| Crystal | Space group | Method | Result |
|---|---|---|---|
| Ca₂Mn₂SiGe₃ | Immm, No. 71 | GGA-PBE | cell parameter a 4.507 angstrom; length of lattice vector b 8.917 angstrom; c lattice constant 15.66 angstrom |
| ordered PbS₀.₅Se₀.₅ | R-3m, No. 166 | GGA-PBEsol | cell parameter a 4.244 angstrom; c lattice constant 20.79 angstrom; density 8.075 g/cc; mean distance to the closest neighbouring atom 2.981 angstrom |